DFT-r2SCAN run on NbCu2Zn in P4/mmm finished: formation enthalpy = 0.0 eV/atom